Simulation summary

crystal, symmetry, system, method, calculated band gap [eV], measured
HfNb2Al, P4/mmm, on the lattice of TaNb2Al, HSE06, 0.00, -
La2Ag3NiAl2, P3m1, -, HSE06, 0.00, -
B5P2AsBi2, C2, -, r²SCAN, 1.06, -
ordered Ga1.5Al0.5NAs, Fmm2, -, r²SCAN, 0.00, -
BaAg2GeSSe3, P1, +2% uniaxial strain along [100], r²SCAN, 0.69, -
InGaSbP, P4/nmm, -, PBEsol, 0.00, -
ordered K0.5Rb1.5In2PbSn, I4mm, -, HSE06, 0.00, -
rock salt CaSe, Fm-3m, -, HSE06, 3.01, "band gap = 3.85 eV (NaCl structure, 2 K, indirect, X-Gamma)"